RbK5Br6 (C2/m) by r2SCAN+rVV10 => mean electron mass 0.39 m_e
Ba3AsN (Pnma) by r2SCAN+rVV10 => mean electron mass 0.73 m_e
Sr2Bi2S5 (P-3m1) by r2SCAN+rVV10 => mean electron mass 0.41 m_e
Bi3TiSbO9 (P2_1) by DFT (r2SCAN) => mean electron mass 2.70 m_e
Cs2YPuSe4 (P2/m) by r2SCAN+rVV10 => mean electron mass 9.90 m_e
CsEr6CI12 (R-3) by r2SCAN+rVV10 => mean electron mass 2.70 m_e
C2H10Cl4CuN2 (P21/c) by r2SCAN+rVV10 => mean electron mass 3.00 m_e
UMoO5 (C2/c) by r2SCAN+U => mean electron mass 2.90 m_e
BaMn(SO4)2 (R-3) by r2SCAN+U => mean electron mass 0.66 m_e
C3H5LiO2 (P21/c) by r2SCAN+rVV10 => mean electron mass 4.00 m_e
Li(NH3)Cl (Cmc21) by r2SCAN+rVV10 => mean electron mass 0.52 m_e
CaCdSi2O6 (P-1) by DFT (r2SCAN) => mean electron mass 0.49 m_e